First-principles data

AgBr$_2$ (C2/m), wavelength: 633, thickness: 10 by r2SCAN, for the best-conducting or the mean polarisation -> energy of the first plasmon for the polarisation of highest conductivity or averaged over polarisations 3.31 eV, threshold energy for interband transitions to give ε″ = 1 (most conductive or averaged polarisation) 0.93 eV
KBSe$_2$ (Fddd) by r2SCAN+rVV10 -> computed E$_{gap}$ 2.20 eV
Ca2ZnWO6 (P21/c) by r²SCAN -> average electron effective mass 2.81 m_0
Ga5O14PbSm3 (P3) by r²SCAN (remark: 4f levels left out) -> computed smallest direct gap 3.12 eV